## FePt3Ni3 (R3m), (11-20) surface, 4.0 Å film
PET-OMat-S (machine-learned potential) results
surface energy per unit area: 2.09 J m⁻²

## Pd4AuSn (C2/m, no. 12), (100)-oriented surface, 12.5 Å thick layer
HSE06 hybrid DFT results
remark: doubtful: it includes the strain energy of another functional's geometry
surface energy per unit area: 1.30 J m⁻²

## Ca8Ga2Si (C2/m, no. 12), (100)-oriented surface, 8.5 Å thick layer
r2SCAN meta-GGA results
surface energy per unit area: 0.72 J m⁻²

## HfAsP (P4/nmm), (100) surface, 14.3 Å film
GGA-PBEsol results
surface energy per unit area: 1.58 J m⁻²

## WFePt2 (P4/mmm, no. 123), (110)-oriented surface, 5.8 Å thick layer
r2SCAN meta-GGA results
surface energy per unit area: 2.72 J m⁻²

## ordered Ta1.5Nb1.5Pt (R32, no. 155), (10-10)-oriented surface, 8.4 Å thick layer
HSE03 results
remark: doubtful: it includes the strain energy of another functional's geometry
surface energy per unit area: 2.74 J m⁻²

## Cu3Au-type CrPt3, (111)-oriented surface, 8.9 Å thick layer
r2SCAN meta-GGA results
remark: doubtful
surface energy per unit area: 1.89 J m⁻²

## WAg (Cmme, no. 67), (001)-oriented surface, 9.3 Å thick layer
GGA-PBEsol results
surface energy per unit area: 1.19 J m⁻²